orthorhombic Br10Rb3S2Ta2Tl in #25 was studied in DFT-r2SCAN, where its ΔHf equals -1.51 eV per atom.

orthorhombic F6SnSr in #71 was studied in DFT-HSE06, where its average volume per atom equals 21.1 A^3/atom.

A 2D form of orthorhombic SSeZr in #31 (2 layers thick) was studied in HSE06+D3, where its valence band maximum below the vacuum level equals 6.49 eV.

Within DFT-PBEsol, orthorhombic Co2Mg3Y2(100) surface in #65 (3.7 Å slab) is found to have a ⟨dNN⟩ of 2.573 Å, a film thickness t from the outermost nuclear positions of 1.962 Å and a separation of the closest pair of atoms of 2.165 Å.

orthorhombic Co4Ni2TaTi in #25 was studied in DFT-PBEsol, where its average volume per atom equals 11.4 A^3/atom.

tetragonal La2O in #123 was studied in DFT-r2SCAN, where its average volume per atom equals 23.1 A^3/atom.

Within DFT-HSE06, the (11-20) surface of Fe3Co2Ni in P3m1 (3.7 Å film) (remark: not the ground state; doubtful: it includes the strain energy of another functional's geometry) is found to have a surface energy of 1.77 J m-2.

Within DFT-r2SCAN, tetragonal BiBrClO8Sb4Y in #107 is found to have a me* of 0.28 m_0.

tetragonal Ag2AlGaY in #129 was studied in DFT-r2SCAN, where its electronic density of states near the Fermi level (within about 0.2 eV) equals 0.502 states/eV per atom.

Within DFT-HSE06, tetragonal Cl5Fr2MoO(100) surface in #107 (7.3 Å slab) is found to have an electron affinity of 3.86 eV.

monoclinic AsNi5 in #12 was studied in v2-sregTM, where its electronic density of states near the Fermi level (within about 0.4 eV) equals 1.274 states/eV per atom.

Within DFT-r2SCAN, Ti substituting for In (6-fold site) in brownmillerite Sr2In2O5 in Ima2 (1 in 8) is found to have a ΔE_sub of -4.06 eV.